Simulation summary

zircon-type hafnium silicate, Pt_i; HSE06; dNN(Pt–O) at q = +4: 1.98 angstrom; dNN(Pt–O) at q = +3: 1.97 angstrom; dNN(Pt–O) at q = +2: 1.96 angstrom; dNN(Pt–O) at q = +1: 2.00 angstrom; dNN(Pt–O) at q = 0: 1.99 angstrom; dNN(Pt–Si) at q = -2: 2.20 angstrom